Calculated properties

formula	space group	system	theory	remark	result
hafnium dioxide (HfO2)	-	O PKA, baddeleyite-type P2_1/c (a < b < c, β = 99°), 4-fold coordinated by Hf, 192 atoms, T = 0 K, PKA direction ~3° from a bond line, directed away from the bonded atom, 43° from the direction toward a bonded neighbour, 129° from c, passing 0.9 Å from the O atom 3.7 Å ahead, one run at E_PKA = 35.7 eV	RPBE on r²SCAN geometries	not checked against measurements	max. PE over trajectory frames (perfect lattice taken as zero) 25.78 eV
a 4-atom Fe cluster on bare NiAl(110)	-	lowest heaped or upright form	r²SCAN+rVV10	-	minimum intra-cluster Fe-Fe bond length 2.33 Å; nearest-neighbour distance to surface Ni 2.36 Å; Bader charge transfer from the cluster to the support (positive when the cluster loses electrons) -0.08 e; cluster-projected net spin moment, Hirshfeld scheme 12.5 Bohr magnetons; adhesion energy relative to the free cluster frozen in its supported geometry (positive = bound) 7.02 eV
Cu(100) surface, no adsorbates or surface termination groups	-	reaction H2O → OH* + H* (dissociative adsorption), in-plane supercell area 1.01 nm²	r²SCAN+rVV10	-	TS bond length of the H–O bond that is cleaved 1.38 Å; lower bound on ν‡ (imaginary mode, absolute value) 1262 cm-1
monoclinic ZrO2	P21/c	Ag on Zr's site, charge -2, spin 1/2, about C1 symmetry, nucleus: Zr with 7 O at 1.99 to 2.28 Å, 3.71 Å from the atom with the most spin	r²SCAN on HSE06 geometries	-	spin-up minus spin-down electron count in the atom's Voronoi cell 0.005 electrons